Task: estimate the DFT (r2SCAN) result for a single interstitial Ni atom in a-Y2Si2O7 (in the -1 charge state, mean over the most stable site of each cell) (remark: a learned potential made the glass).
Answer: Bader charge of Ni 0.18 e and net spin moment 1 μB

Q: What does DFT (r2SCAN) give for Ni on C's site in NbC [Fm-3m]?
A: The Bader charge of Ni is -1.08 e, the magnetic moment of Ni is 0 μB, the relaxation volume is 6.7 Å³ and the shortest Ni-Nb distance is 2.39 Å.

Task: estimate the r2SCAN on r2SCAN+rVV10 geometries result for a surface Ni atom (bonded to 4 Si, and to I and Hf of the adsorbate; 0.2 Å above the adsorbate-free surface's top heavy atom) beside reacted HfI4 (split into HfI2 (on Ni and Si), I (on Ni) and I (on Si)) on clean NiSi(010) (Pnma setting, b the shortest axis) (areal coverage of 0.89 per square nanometer) (remark: the thin slab distorts; the surface is metastable, as it has a lower form; other products may be lower).
Answer: Bader charge of Ni (ground state) -0.45 e and Bader charge of Ni (with the core hole, counting its charge) -0.07 e